DFT results

Within r2SCAN, the Te_Si–Cl_i pair in diamond cubic silicon in Fd-3m (remark: Te_Si–Cl_i(+3) is lower with its parts further apart; at or just beyond a band edge in HSE06) is found to have a transition level above valence band (+3/+1) of -0.27 eV.

A Cu_Ge center in SrCu2GeS4 in P3_221 was studied in HSE06, where its transition level above valence band (0/-1) equals 0.41 eV, its transition level below conduction band (0/-1) equals 1.98 eV, its transition level above valence band (-1/-2) equals 0.92 eV, its transition level below conduction band (-1/-2) equals 1.47 eV, its transition level above valence band (-2/-3) equals 1.91 eV and its transition level below conduction band (-2/-3) equals 0.48 eV.